Simulation summary

Within r2SCAN meta-GGA, the Σ3 (112) symmetric tilt grain boundary about the [11̄0] axis in CsCl-type RuAl, with an interstitial O (2.29 solutes per nm² of boundary) is found to have a nearest-neighbor O-Al distance (shortest) of 1.81 Å, a nearest-neighbor O-Ru distance (shortest) of 2.19 Å, a Bader partial charge on the O solute of -1.50 e and a GB expansion along the plane normal, referenced to the clean GB of 0.09 Å. Within r2SCAN meta-GGA, C on O's site next to C on O's site in HfZrO4 [Pc] (polar orthorhombic phase, Hf and Zr in alternate (001) planes, charge +2, on the O site with 2 Hf at 2.04 to 2.13 Å and 1 Zr at 2.17 Å and the O site with 2 Hf at 2.04 to 2.14 Å and 1 Zr at 2.17 Å, atom: C with 1 C at 1.25 Å, 2 Hf at 2.31 to 2.39 Å and 1 Zr at 2.60 Å, part of the defect) (remark: leaves out electrons in basins with no nucleus) is found to have a net Bader charge on C in the ground state of -0.34 e. Within ωB97M-V//ωB97X-D3(BJ), gaseous Si(nPr)F3 (name: trifluoro(propyl)silane) is found to have an energy of the relaxed cation relative to the cation at the neutral geometry of -1.06 eV. a single W-for-Ni substitution 2.1 Å under the mixed Al–Ni termination of NiAl(110) was studied in RPBE on rescaled rev-vdW-DF2 geometries (remark: the same calculation in rev-vdW-DF2 missed its lab check on pure metals), where its incorporation energy of W in place of Ni with respect to crystalline W and ferromagnetic crystalline Ni equals 2.57 eV and its energy change on moving the impurity to this site from an equivalent site 4.2 Å below the surface equals 0.24 eV. The band of the O-H stretch of hydrogen-bonded OH bonded to two Al (one mode per cell) at the reacting site after the step O-H* + SiMe2(NMe2)2 → O-SiMe2(NMe2)* + HNMe2 on hydroxylated α-Al₂O₃(0001) surface with 15.3 bridging OH groups per nm² (1.4 nm² surface cell) was studied in GGA-PBEsol (remark: not checked against measurements; the product may have lower forms; rough, from few k-points), where its IIR per cell (in-plane, x + y) equals 390 km/mol. Within rev-vdW-DF2//r2SCAN+rVV10, the reaction HfI4 → HfI3* + I* at a full inhibitor layer of aniline (bound by aniline → C6H6N* + ½ H2; 1.9 per nm²) on bare Ru(0001) (1.57 nm² cell) (remark: not checked against measurements; an unconfirmed saddle; the inhibitors move aside, over an unknown barrier) is found to have a transition-state energy relative to the separated reactants of -3.59 eV and an ETS(inhibited) − ETS(uninhibited), each at its best site of 1.34 eV. the surface reaction C₂H₅* + O* ⟶ C₂H₄* + OH* on the Ir(111) slab was studied in harmonic transition-state theory on rev-vdW-DF2 (remark: this method missed its lab check on barriers), where its log10 of the site-normalized forward rate constant in s⁻¹ at unit coverages, 200 °C equals 1.1, its log10 of the site-normalized forward rate constant in s⁻¹ at unit coverages, 300 °C equals 3.1, its log10 of the site-normalized forward rate constant in s⁻¹ at unit coverages, 400 °C equals 4.4 and its common logarithm of the rate constant of the back reaction in s⁻¹ per site, at 300 °C and unit coverages equals 3.0. Within RPBE//rev-vdW-DF2, the surface dissociation step CH₂NH₂* + * → CHNH₂* + H* on Al/Sc-terminated Al₃Sc(111) (remark: not checked against measurements) is found to have a reaction energy with each species adsorbed separately of -0.07 eV. Si–Si bond cleavage in the silicon cluster model Si(OH)₃-SiH₃ by OH⁻ in the presence of N(CH₃)₄⁺ in aqueous solution (associative mechanism, 3 additional explicit waters, preformed etchant complex at 1 mol/L) was studied in LC-ωPBE-D3(BJ)/SMD//B3LYP-D4 (remark: this method missed its lab check), where its Gibbs free energy of the product complex relative to the separated reactants at 25 °C equals -115.9 kJ mol⁻¹. Within r2SCAN+rVV10//rev-vdW-DF2, the reaction of adsorbed Ti(NH₃)F₃ to give adsorbed Ti(NH₂)(HF)F₂ on a slab of TiN(100) terminated by N/Ti (remark: the same calculation in rev-vdW-DF2 missed its lab check; no saddle, and the path may rise further) is found to have an energy of the highest point on the proposed path relative to the adsorbed reactant of 1.45 eV. The reaction O-Hf(MeCp)2(OMe)* + H2S → O-Hf(MeCp)2(SH)* + MeOH (co-reactant's ligand exchange; following O-H* + Hf(MeCp)2Me(OMe) → O-Hf(MeCp)2(OMe)* + CH4; the grafted Hf is bonded to one O of the surface) on SiO₂(101) surface (α-cristobalite) bearing 4.9 OH/nm² as single silanols (1.63 nm² supercell) was studied in HSE06-D3(BJ)//r2SCAN+rVV10 (remark: not checked against measurements), where its adsorption energy before reaction (negative if bound) equals -0.51 eV, its E_rxn (separated products vs. separated reactants) equals 0.02 eV, its reaction energy at the most stable site found, from separated reactants to separated products equals -0.03 eV, its pre-desorption reaction energy, from separated reactants to adsorbed products equals -0.56 eV and its energy of desorption of the gaseous product equals 0.58 eV. tetragonal (P42/nmc) Hf0.5Zr0.5O2 with La on 12.5% of the cation sites, Si on 6.25% of the cation sites and compensating vacancies on 3.12% of the O sites (stress-free, one quasi-random Hf13Zr13La4Si2O62 cell) was studied in r2SCAN meta-GGA (remark: the same calculation in r2SCAN+rVV10 missed its lab check; the tetragonal cell is distorted, and is tetragonal only on average), where its average clamped static dielectric constant equals 27.6, its lowest principal static dielectric constant at constant strain equals 25.2, its intermediate principal low-frequency dielectric constant at constant strain, ionic plus electronic equals 28.1 and its largest principal low-frequency dielectric constant, clamped (fixed strain) equals 29.4. Within r2SCAN+rVV10, H2O adsorbed on a full inhibitor layer of butanethiol (bound by BuSH + OH* → C4H9S* + H2O; 3.0 per nm²) on hydroxylated m-ZrO₂(1̄11), bridging OH coverage 4.5 nm⁻² (surface cell area 1.33 nm²) is found to have a change in the cell's dipole moment on adsorption (positive if its positive end points outward) of 0.16 e Å, a zero-point energy correction to the adsorption energy of 0.10 eV and an entropy change upon adsorption within the harmonic approximation, T = 250 °C, p = 1 bar of -149 J/(mol K). S in place of one Mo atom in the top plane of the Mo(100) surface was studied in rev-vdW-DF2 (remark: this method missed its lab check on pure metals; run without spin, though it may be magnetic; metastable, as the impurity lies lower away from the site), where its ΔE for host + H₂S(g) → host with S replacing one Mo + H₂(g) + Mo(s) equals -2.15 eV and its energy change on moving the impurity to this site from an equivalent site 4.6 Å below the surface equals -3.63 eV. Within r2SCAN meta-GGA, La,Ta-codoped polar orthorhombic Hf₀.₅Zr₀.₅O₂ (Pca2₁) with 6.25% La and 6.25% Ta on the cation sites ((001)-oriented film at -2% biaxial strain, single Hf₁₄Zr₁₄La₂Ta₂O₆₄ special quasirandom structure) (remark: not checked against measurements) is found to have a unit-cell parameter a of 5.185 Å, a lattice constant b of 4.987 Å and a cell length c of 5.184 Å. Within transition-state theory on PBE0-D3(BJ), the gas-phase reaction Nb(OEt)5 → Nb(OH)(OEt)4 + C2H4 (remark: not checked against measurements) is found to have a log10 of the HPL rate constant k∞ in s⁻¹ at 200 °C of -14.9, a log10 of the HPL rate constant k∞ in s⁻¹ at 300 °C of -9.8 and a log10 of the HPL rate constant k∞ in s⁻¹ at 400 °C of -6.2. Within r2SCAN ΔSCF on r2SCAN+rVV10 geometries, a C atom (bonded to 3 F, and to Si of the surface) of intact adsorbed CF3 on uncovered (111) face of CoSi₂ with a terminal silicon–cobalt–silicon trilayer (surface coverage 0.91 nm⁻²) (remark: not checked against measurements; at best metastable, as a reacted form is lower) is found to have a XPS chemical shift of C 1s vs. C bonded to 4 H in CH₄(g) (adsorbate-free surface work function added) of 4.19 eV, a carbon 1s chemical shift (initial-state part, relative to carbon bonded to 4 H in CH₄ vapour, after adding the work function of the surface without adsorbates) of 7.24 eV and a screening contribution to the C 1s binding energy shift with respect to C bound to 4 H in gaseous CH₄, with the work function of the adsorbate-free surface added of -3.05 eV. Carbon on an arsenic site at an antiphase domain boundary lying on (110) in cubic gallium monoarsenide [F4̄3m, #216] (after a lateral shift from the ideal structure, charge state -1) was studied in r2SCAN (VASP) (remark: not checked against measurements; the reference site may not be converged), where its E_seg at the site nearest the fault plane, negative for binding equals 0.116 eV and its minimum segregation energy among sites near the fault, negative if attractive equals -0.073 eV. Within RPBE on r2SCAN geometries, the recoil ejection of S from the surface of bare zinc-blende ZnS(110) (S knocked outward at 0° to the surface normal, starting 0.01 Å below the highest atom, 3 S-Zn bonds to the substrate, 1.22 nm² supercell at 0 K) (remark: not checked against measurements) is found to have an unrelaxed binding energy of S (cost of removal as a neutral atom, all atoms fixed) of 5.89 eV. Within HSE06 hybrid DFT, hydrogen interstitial (H_i) in a-In-Ga-Zn-O with In:Ga:Zn = 1:3:2 (mean over 6 sites with 1 Ga + 1 Zn around the site, Fermi level at the conduction band minimum, against ½H2) (remark: a learned potential made the glass; not checked against measurements) is found to have a ΔEf for q = -1, considering only hydridic H for q = -1 of 0.83 eV. Within LC-ωPBE-D3(BJ)/SMD//B3LYP-D4, Al–O bond cleavage in Al(OH)₂(H₂O)-OAl(OH)₂(H₂O) (a cluster model of Al₂O₃) by HBr in aqueous solution (with 3 extra waters treated explicitly, 1 mol L⁻¹ preassembled etchant, direct pathway involving no adduct) (remark: this method missed its lab check; includes the metal's uptake of water; the metal may hold too few waters; forms with a further bridge, which can be much lower, were left out) is found to have a relative Gibbs energy of the pre-reactive complex (25 °C, separated reactants as zero) of -32.0 kJ mol⁻¹, a transition-state free energy relative to infinitely separated reactants at 25 °C (Al–Br bond forms as Al–O bond breaks) of 15.9 kJ mol⁻¹ and a Gibbs free energy of the product complex relative to the separated reactants at 25 °C of -0.4 kJ mol⁻¹. Within r2SCAN+rVV10, W(CO)6 adsorbed on bare NiSi(010), in the setting Pnma, whose b is the shortest axis (coverage 0.89 per nm², intact) (remark: the thin slab distorts; the surface is metastable, as it has a lower form; a bond of the surface opens) is found to have a surface deformation energy of 0.82 eV, an adsorbate distortion energy of 3.58 eV, an interaction energy between the deformed adsorbate and the deformed surface of -6.24 eV and a nonlocal vdW term of the adsorption energy of -0.83 eV. The reaction O-H* + HfCp(NMe2)3 → O-Hf(C5H5)(NMe2)2* + HNMe2 (HfCp(NMe2)3 = (cyclopentadienyl)tris(dimethylamido)hafnium) at a full inhibitor layer of (dimethylamino)trimethylsilane (bound by SiMe3(NMe2) + H* → SiC3H9* + C2H7N; 2.5 per nm²) on amorphous HfO2 with 6.7 OH per nm² (1.19 nm² cell, gas at 10 Pa) was studied in transition-state theory on ωB97M-V//r2SCAN+rVV10 (remark: not checked against measurements; a surface atom is drawn up, over an unknown barrier; an unconfirmed saddle; one patch of a glass that a learned potential made; other bonds change too; the separated products may be too high; with estimated vibrations), where its log10(net TOF / s⁻¹) at 150 °C, without competing reactions equals -20.1, its log10(net TOF / s⁻¹) at 250 °C, without competing reactions equals -17.6 and its log10(net TOF / s⁻¹) at 350 °C, without competing reactions equals -15.9. Within r2SCAN meta-GGA, Si on Al's site in a stack of amorphous Al₂O₃ between W(110) electrodes with 6.2 more O per nm² (in a-Al₂O₃, 3.1 Å from the outermost atomic plane of the electrode at interface 1, coordinated by 4 O, 8.8×10¹³ cm⁻²) (remark: one site in one model) is found to have a shortest bond distance from the Si atom, to a neighboring O of 1.6 Å. antipolar orthorhombic Pbca HfO₂ with a calcium cation fraction of 3.12% and a compensating oxygen-vacancy concentration of 1.56% of O sites (epitaxially strained to the (111) plane of the polar phase at +2% biaxial strain, in its own lowest-energy orientation, single Hf₃₁CaO₆₃ SQS) was studied in r2SCAN+rVV10, where its average volume per cation equals 34.00 Å3 and its mean biaxial stress (tension positive) equals 8.1 GPa. Mn adatom on a free-standing 1T-PtS₂ monolayer with a nearest-neighbour S divacancy across the layer, one vacancy in the top and one in the bottom face was studied in rev-vdW-DF2 on r2SCAN+rVV10 geometries (remark: the same calculation in r2SCAN+rVV10 missed its lab check; the empty opening is metastable), where its transition-state energy for penetration relative to the free atom equals -3.03 eV and its saddle-point energy for permeation through the sheet, relative to an adatom on the pristine sheet equals -0.32 eV. Within PBE0-D3(BJ)//ωB97X-D3(BJ), the dipolar dissociation (DD) channel e⁻ + TaCl₄(OSiH₃) → [SiH₃O]⁻ + [TaCl₄]⁺ + e⁻ (gas phase) (remark: not checked against measurements) is found to have a thermochemical threshold Eth(0 K) of 8.68 eV. a free pair of neutral calcium and barium atoms (pair energy minus the sum of the isolated-atom energies, lowest state found) was studied in scalar-relativistic CCSD(T) (remark: not checked against measurements), where its E_int at R = 1 Å equals 194.8 eV, its E_int at R = 1.1 Å equals 133.8 eV, its E_int at R = 1.2 Å equals 93.24 eV, its E_int at R = 1.3 Å equals 67.20 eV, its E_int at R = 1.4 Å equals 48.72 eV and its E_int at R = 1.5 Å equals 35.64 eV. Within ωB97M-V//ωB97X-D3(BJ), the gas-phase dissociation Mo(iPr)F5⁻ → Mo(iPr)F4 + F⁻ (remark: not checked against measurements) is found to have a ΔE_diss(0 K) of 3.41 eV. Within ωB97M-V//PBE0-D3(BJ), the gas-phase reaction Nb(OiPr)5 → NbH(OiPr)4 + Me2CO (remark: not checked against measurements) is found to have a ΔH_rxn at 298 K of 170.5 kJ mol⁻¹, a Gibbs free energy of reaction at 298 K and 1 bar of 113 kJ mol⁻¹, a Gibbs free energy of reaction at 500 K and 1 bar of 72 kJ mol⁻¹ and a Gibbs free energy of reaction at 700 K and 1 bar of 32 kJ mol⁻¹. MoO₂Cl₂* dissociation to MoOCl₂* and O* on Mo/Si-terminated t-MoSi₂(110) was studied in RPBE//rev-vdW-DF2 (remark: it probably has a faster way to split), where its forward activation barrier from the adsorbed reactant equals 0.40 eV and its transition-state energy relative to the gas-phase reactant equals -1.53 eV. Within r2SCAN-D4//ωB97X-D3(BJ), the reactant complex of the gas-phase reaction Si(CH3)3(NHSi(CH3)3) + HOSiH2OSiH2OH → Si(CH3)3(OSiH2OSiH2OH) + Si(CH3)3(NH2) (singlet; path: proton relay through the neighboring OH; second reactant: a molecular model of a pair of neighbouring silanols; surface modeled: silica) (remark: not checked against measurements) is found to have a 298 K enthalpy referenced to the isolated reactants of -48.4 kJ mol⁻¹.